Calculated properties

Compound & Symmetry & Case & Method & Result \\
\hline
SnTi$_2$ & P6$_3$/mmc & - & hybrid DFT (HSE06) & minimum optical phonon frequency ω$_{min}$ at the Γ point (imaginary modes negative) 73.45 cm⁻¹ \\
silica & P6$_3$22 & [11$\bar{2}$0], [1$\bar{1}$00] shear strain component = +1.12% & Vashishta (force field) & strain energy E$_s$ -1.542 meV per atom; shear stress 0.531 GPa \\